Compound; Symmetry; Functional; Electronic density of states at the Fermi level N(EF) [per eV per atom]
protactinium hydride (Pa2H5); Ibam; r2SCAN; 0.49
CeMgRuRh; Pmmm; r2SCAN; 0.47
molybdenum sulfide (Mo2S3); P21/m; r2SCAN; 0.33
Mg6RhSb2; P-62m; r2SCAN; 0.36
Mo-Ni-Pt compound MoNi14Pt; Amm2; r2SCAN; 1.05
Y-Mg-Pd-Pt compound Y3Mg3PdPt2; P-62m; r2SCAN; 0.87
chromium carbide (Cr5C2); C2/c; r2SCAN; 0.64
full-Heusler AlCrCo2; -; r2SCAN; 0.53